| compound | system | theory | remark | result |
|---|---|---|---|---|
| amorphous In-Zn oxide (In:Zn = 1:3) | O atom (bonded to 3 In and 1 Zn; 3.33 Å from the defect) at an O vacancy holding two H (charge +2; as one H on metal and a hydroxyl; the missing O was bonded to 4 Zn; nearest metals Zn at 1.9 Å, Zn at 1.9 Å, Zn at 2.1 Å, Zn at 3.2 Å and Zn at 3.4 Å) | r2SCAN | such values missed their lab check; a learned potential made the glass; the sign means little, as η is near 1 | quadrupole coupling C_Q of ¹⁷O 1.96 MHz; field-gradient asymmetry η 0.92 |
| amorphous In-Ga mixed oxide with a molar In-to-Ga ratio of 3:1 | O atom (bonded to 2 In and 1 Ga; 3.39 Å from the defect) at interstitial H (charge -1; as H on metal; nearest metals Ga at 1.6 Å, Ga at 2.9 Å, In at 2.9 Å, In at 3.0 Å and Ga at 3.2 Å) | HSE06 on r2SCAN geometries | such values missed their lab check; a learned potential made the glass; usually not the lowest form at this charge | quadrupole coupling C_Q of ¹⁷O 4.31 MHz |
| amorphous In-Zn oxide (In:Zn = 5:1) | O atom (bonded to 4 In; to 3 In without the defect; 3.62 Å from the defect) at interstitial H (charge -1; as H on metal; nearest metals In at 1.7 Å, In at 2.5 Å, In at 3.1 Å, In at 3.3 Å and In at 3.4 Å) | r2SCAN | such values missed their lab check; a learned potential made the glass; usually not the lowest form at this charge; includes a lasting rearrangement of the glass; the sign means little, as η is near 1 | quadrupole coupling C_Q of ¹⁷O 3.72 MHz; field-gradient asymmetry η 0.91 |
| amorphous In-Ga-Zn-O (In:Ga:Zn = 5:1:6) | O atom (bonded to 1 In and 3 Zn; 3.26 Å from the defect) at an O vacancy with one H 3.2 Å away (charge -1; as H on metal; the missing O was bonded to 1 In, 1 Ga and 1 Zn; the metals nearest to the vacant site are In at 1.7 Å, In at 2.0 Å, In at 2.3 Å, Zn at 2.3 Å and Zn at 3.7 Å) | LAK on r2SCAN geometries | such values missed their lab check; a learned potential made the glass; the structure isn't a minimum in HSE06; metals trap two of the electrons, and in HSE06 such forms are almost never as stable as charge +1 | quadrupole coupling C_Q of ¹⁷O 2.15 MHz |
| amorphous In-Ga-Zn-O (In:Ga:Zn = 2:1:3) | O atom (bonded to 1 In, 1 Ga and 2 Zn; 3.39 Å from the defect) at an O vacancy holding two H (charge +2; as one H on metal and a hydroxyl; the missing O was bonded to 1 Ga and 3 Zn; nearest metals Zn at 1.9 Å, Zn at 2.0 Å, Zn at 2.3 Å, Ga at 3.1 Å and Zn at 3.4 Å) | HSE06 on r2SCAN geometries | such values missed their lab check; a learned potential made the glass | quadrupole coupling C_Q of ¹⁷O 1.93 MHz |
| amorphous In-Ga-Zn oxide (In:Ga:Zn = 1:3:6) | O atom (bonded to 1 Ga and 3 Zn; 3.11 Å from the defect) at an O vacancy with one H 4.0 Å away (charge -1; as H on metal; the missing O was bonded to 2 Ga and 2 Zn; the metals nearest to the vacant site are Ga at 1.3 Å, Zn at 1.8 Å, Zn at 2.0 Å, Zn at 3.1 Å and Ga at 3.6 Å) | HSE06 on r2SCAN geometries | such values missed their lab check; a learned potential made the glass; metals trap two of the electrons, and in HSE06 such forms are almost never as stable as charge +1; includes a lasting rearrangement of the glass | quadrupole coupling C_Q of ¹⁷O 2.42 MHz |
| amorphous In-Ga-Zn-O (In:Ga:Zn = 1:4:1) | O atom (bonded to 3 Ga; to 3 Ga and 1 Zn without the defect; 1.65 Å from the defect) at interstitial H (charge -1; as a hydroxyl; nearest metals Ga at 2.3 Å, Ga at 2.5 Å, Ga at 2.5 Å, Ga at 2.6 Å and Ga at 2.7 Å) | HSE06 on r2SCAN geometries | such values missed their lab check; a learned potential made the glass; it may ionize in a larger cell; metals trap two of the electrons, and in HSE06 such forms are almost never as stable as charge +1 | quadrupole coupling C_Q of ¹⁷O 3.97 MHz |
| amorphous Ga-Zn oxide (Ga:Zn = 5:1) | O atom (bonded to 3 Ga; 2.73 Å from the defect) at an O vacancy with one H 2.1 Å away (charge -1; as H on metal; the missing O was bonded to 3 Ga; the metals nearest to the vacant site are Ga at 1.5 Å, Ga at 1.6 Å, Ga at 2.1 Å, Ga at 3.2 Å and Zn at 3.3 Å) | HSE06 on r2SCAN geometries | such values missed their lab check; a learned potential made the glass; metals trap two of the electrons; the sign means little, as η is near 1 | quadrupole coupling C_Q of ¹⁷O 5.63 MHz |
| amorphous In-Ga mixed oxide with a molar In-to-Ga ratio of 1:1 | O atom (bonded to 2 In and 1 Ga; 2.62 Å from the defect) at an O vacancy holding one H (charge +1; as H on metal; the missing O was bonded to 1 In and 2 Ga; nearest metals Ga at 1.9 Å, In at 2.3 Å, Ga at 2.8 Å, In at 3.5 Å and In at 3.6 Å) | r2SCAN | such values missed their lab check; a learned potential made the glass | quadrupole coupling C_Q of ¹⁷O 5.25 MHz; field-gradient asymmetry η 0.24 |
| amorphous In-Zn mixed oxide with a molar In-to-Zn ratio of 1:2 | O atom (bonded to 3 In and 1 Zn; 3.39 Å from the defect) at an O vacancy with two H 4.1 and 4.2 Å away (charge 0; as two H on metals; the missing O was bonded to 4 In; the metals nearest to the vacant site are In at 2.3 Å, In at 2.6 Å, In at 2.6 Å, In at 2.8 Å and Zn at 3.0 Å) | LAK on r2SCAN geometries | such values missed their lab check; a learned potential made the glass | quadrupole coupling C_Q of ¹⁷O 2.12 MHz |
| amorphous In-Ga oxide (In:Ga = 1:2) | O atom (bonded to 2 In and 2 Ga; 2.80 Å from the defect) at an O vacancy holding one H (charge +1; as H on metal; the missing O was bonded to 2 In and 1 Ga; nearest metals Ga at 1.7 Å, In at 2.1 Å, In at 2.3 Å, Ga at 3.4 Å and Ga at 3.5 Å) | HSE06 on r2SCAN geometries | such values missed their lab check; a learned potential made the glass | quadrupole coupling C_Q of ¹⁷O 4.66 MHz |
| amorphous Ga-Zn mixed oxide with a molar Ga-to-Zn ratio of 1:2 | O atom (bonded to 3 Zn; 3.44 Å from the defect) at interstitial H (charge -1; as a hydroxyl; nearest metals Zn at 2.4 Å, Ga at 2.6 Å, Zn at 2.6 Å, Ga at 2.6 Å and Zn at 3.0 Å) | r2SCAN | such values missed their lab check; a learned potential made the glass; metals trap two of the electrons, and in HSE06 such forms are almost never as stable as charge +1 | quadrupole coupling C_Q of ¹⁷O 4.82 MHz; field-gradient asymmetry η 0.45 |
| amorphous In-Zn mixed oxide with a molar In-to-Zn ratio of 1:5 | O atom (bonded to 4 Zn at 1.95 to 2.06 Å), defect-free, melt-quenched sample 5 | r2SCAN with semicore states | such values missed their lab check; a learned potential made the glass | quadrupole coupling C_Q of ¹⁷O -2.89 MHz |
| amorphous Ga2O3 | O atom (bonded to 3 Ga at 1.86 to 1.93 Å) (the highest in coupling of 3 such), defect-free, quenched sample 5 | r2SCAN with semicore states | such values missed their lab check; a learned potential made the glass | quadrupole coupling C_Q of ¹⁷O 6.67 MHz |
| amorphous Ga-Zn mixed oxide with a molar Ga-to-Zn ratio of 1:1 | O atom (bonded to 4 Zn; 3.30 Å from the defect) at interstitial H (charge -1; as H on metal; nearest metals Ga at 1.6 Å, Ga at 2.5 Å, Zn at 2.7 Å, Ga at 2.8 Å and Zn at 3.0 Å) | HSE06 on r2SCAN geometries | such values missed their lab check; a learned potential made the glass; usually not the lowest form at this charge; includes a lasting rearrangement of the glass | quadrupole coupling C_Q of ¹⁷O 1.76 MHz |
| amorphous In-Ga-Zn-O (In:Ga:Zn = 1:2:1) | O atom (bonded to 1 In, 1 Ga and 1 Zn; 2.47 Å from the defect) at an O vacancy holding two H (charge 0; as two H on metals; the missing O was bonded to 2 Ga and 1 Zn; nearest metals Zn at 1.7 Å, Ga at 1.9 Å, Ga at 2.1 Å, Ga at 3.1 Å and Zn at 3.3 Å) | HSE06 on r2SCAN geometries | such values missed their lab check; a learned potential made the glass | quadrupole coupling C_Q of ¹⁷O 5.69 MHz |
| amorphous In-Ga-Zn oxide (In:Ga:Zn = 2:1:2) | O atom (bonded to 2 In and 2 Zn at 1.91 to 2.20 Å), defect-free, quenched sample 7 | LAK on r2SCAN geometries | such values missed their lab check; a learned potential made the glass | quadrupole coupling C_Q of ¹⁷O -2.16 MHz |
| amorphous In-Zn mixed oxide with a molar In-to-Zn ratio of 1:1 | O atom (bonded to 2 In and 2 Zn; 3.72 Å from the defect) at an O vacancy with one H 2.0 Å away (charge -1; as H on metal; the missing O was bonded to 3 In and 1 Zn; the metals nearest to the vacant site are Zn at 1.5 Å, In at 2.0 Å, In at 2.3 Å, In at 2.8 Å and In at 3.0 Å) | r2SCAN | such values missed their lab check; a learned potential made the glass; it may ionize in a larger cell; metals trap two of the electrons, and in HSE06 such forms are almost never as stable as charge +1; the sign means little, as η is near 1 | quadrupole coupling C_Q of ¹⁷O -1.60 MHz; field-gradient asymmetry η 0.92 |
| amorphous In-Ga mixed oxide with a molar In-to-Ga ratio of 1:5 | O atom (bonded to 1 In and 2 Ga; 3.89 Å from the defect) at interstitial H (charge -1; as a hydroxyl; nearest metals Ga at 2.6 Å, Ga at 2.7 Å, Ga at 2.8 Å, Ga at 2.9 Å and Ga at 3.0 Å) | LAK on r2SCAN geometries | such values missed their lab check; a learned potential made the glass; metals trap two of the electrons, and in HSE06 such forms are almost never as stable as charge +1; includes a lasting rearrangement of the glass | quadrupole coupling C_Q of ¹⁷O 5.44 MHz |
| amorphous In-Ga-Zn-O (In:Ga:Zn = 10:1:1) | O atom (bonded to 2 In and 1 Zn; 3.92 Å from the defect) at an O vacancy (charge +2; the missing O was bonded to 4 In; nearest metals In at 2.1 Å, In at 2.2 Å, In at 2.5 Å, In at 2.6 Å and Zn at 3.4 Å) | LAK on r2SCAN geometries | such values missed their lab check; a learned potential made the glass | quadrupole coupling C_Q of ¹⁷O 4.15 MHz |
| amorphous In-Ga-Zn-O (In:Ga:Zn = 3:1:2) | O atom (bonded to 1 In, 1 Ga and 2 Zn; 3.14 Å from the defect) at an O vacancy holding one H (charge -1; as H on metal; the missing O was bonded to 1 In and 2 Zn; nearest metals Zn at 1.8 Å, Zn at 2.0 Å, In at 2.1 Å, In at 3.3 Å and Ga at 3.4 Å) | HSE06 on r2SCAN geometries | such values missed their lab check; a learned potential made the glass; it may ionize in a larger cell; metals trap two of the electrons, and in HSE06 such forms are almost never as stable as charge +1 | quadrupole coupling C_Q of ¹⁷O 2.01 MHz |
| amorphous Ga-Zn mixed oxide with a molar Ga-to-Zn ratio of 2:1 | O atom (bonded to 2 Ga and 1 Zn; 2.72 Å from the defect) at interstitial H (charge -1; as a hydroxyl; nearest metals Ga at 2.4 Å, Zn at 2.5 Å, Zn at 2.6 Å, Zn at 2.6 Å and Ga at 2.7 Å) | HSE06 on r2SCAN geometries | such values missed their lab check; a learned potential made the glass; metals trap two of the electrons; includes a lasting rearrangement of the glass | quadrupole coupling C_Q of ¹⁷O 3.93 MHz |
| amorphous In-Ga-Zn oxide (In:Ga:Zn = 5:1:3) | O atom (bonded to 3 In and 1 Zn at 2.08 to 2.29 Å), defect-free, quenched sample 5 | LAK on r2SCAN geometries | such values missed their lab check; a learned potential made the glass | quadrupole coupling C_Q of ¹⁷O 3.24 MHz |
| amorphous In-Ga-Zn-O (In:Ga:Zn = 2:3:1) | O atom (bonded to 1 In and 2 Ga at 1.82 to 2.18 Å), defect-free, melt-quenched sample 6 | r2SCAN with semicore states | such values missed their lab check; a learned potential made the glass | quadrupole coupling C_Q of ¹⁷O 3.75 MHz |
| amorphous In-Ga mixed oxide with a molar In-to-Ga ratio of 2:1 | O atom (bonded to 2 In and 2 Ga; 3.44 Å from the defect) at an O vacancy (charge 0; the missing O was bonded to 4 In; nearest metals In at 1.6 Å, In at 2.2 Å, In at 2.2 Å, In at 2.6 Å and In at 3.6 Å) | r2SCAN | such values missed their lab check; a learned potential made the glass | quadrupole coupling C_Q of ¹⁷O 3.33 MHz; field-gradient asymmetry η 0.74 |
| amorphous In-Ga-Zn-O (In:Ga:Zn = 3:2:1) | O atom (bonded to 3 In and 1 Ga; 3.96 Å from the defect) at an O vacancy holding one H (charge +1; as H on metal; the missing O was bonded to 1 In, 1 Ga and 1 Zn; nearest metals Ga at 1.7 Å, In at 2.0 Å, Zn at 3.2 Å, Ga at 3.2 Å and In at 3.7 Å) | LAK on r2SCAN geometries | such values missed their lab check; a learned potential made the glass; includes a lasting rearrangement of the glass | quadrupole coupling C_Q of ¹⁷O 2.06 MHz |
| amorphous In2O3 | O atom (bonded to 3 In at 2.05 to 2.07 Å), defect-free, quenched sample 5 | LAK on r2SCAN geometries | such values missed their lab check; a learned potential made the glass | quadrupole coupling C_Q of ¹⁷O 5.88 MHz |
| a-InGaZnO₄ cooled at a rate of 3 × 10¹² K/s | O atom (of a hydroxyl; neighbours Ga at 1.95 Å (which has 5 O), In at 2.12 Å (6 O); H at 0.982 Å; 0.98 Å from the defect) at interstitial H (charge +1; as a hydroxyl; nearest metals Ga at 2.3 Å, Ga at 2.6 Å, In at 2.8 Å, Zn at 2.9 Å and In at 3.0 Å) | HSE06 on r2SCAN geometries | such values missed their lab check; a learned potential made the glass; includes a lasting rearrangement of the glass; the sign means little, as η is near 1 | quadrupole coupling C_Q of ¹⁷O 5.75 MHz; field-gradient asymmetry η 0.93 |
| amorphous Ga-Zn oxide (Ga:Zn = 1:5) | O atom (bonded to 1 Ga and 2 Zn at 1.80 to 1.95 Å), defect-free, quenched sample 7 | r2SCAN with semicore states | such values missed their lab check; a learned potential made the glass | quadrupole coupling C_Q of ¹⁷O 6.11 MHz |